DFT results

ScBiO4 in Cmmm, +0.5% (010) biaxial strain | vdW-DF3-opt1 | E_strain 0.753 meV/atom | direction-averaged in-plane stress σip (positive for tension) 2.126 GPa
Co7Al in Fm-3m | SevenNet-0 (machine-learned potential) | volume 10.8 Å^3/atom
Ag2SiTe3 in Imm2, under uniaxial strain of -0.75% in the [100] direction | DFT (r2SCAN) | d_max from Te to its first coordination shell 2.797 Å
Tl2AgRhCl6 in Fm-3m | DFT (LDA) (remark: doubtful: it includes the strain energy of another functional's geometry) | ΔHf -0.94 eV/atom
Pb4SnSe2Te3 in R-3m, +2.25% biaxial strain in the (0001) plane | GFN1-xTB (tight binding) | E_strain 6.655 meV/atom | direction-averaged in-plane stress σip (positive for tension) 1.713 GPa
InGaB2As4 in Cm | DFT-PBEsol | lowest q = 0 optical phonon frequency ν_opt (minus sign if imaginary) 38.08 cm⁻¹ | energy at which optical absorption first reaches 10 per micrometre 1.895 eV | optical reflectance for 589 nm light 41.49 % | refractive index at 589 nm 4.504 | optical extinction coefficient at a wavelength of 589 nm 0.705 | refractive index at 193 nm 1.284
Hf4GaSe8 in F-43m, on the lattice of Hf4GaS8 | MS1 | electronic density of states near the Fermi level (within about 0.4 eV) 0.354 states/eV per atom
CaCuZn2Se4 in I-42m | DFT (r2SCAN) | lattice parameter a 5.766 Å | unit-cell parameter c 12.00 Å | crystal density 4.580 g/cm^3 | ⟨dNN⟩ 2.479 Å | shortest Cu–neighbor distance in the first coordination shell 2.416 Å | d_max from Cu to its first coordination shell 2.416 Å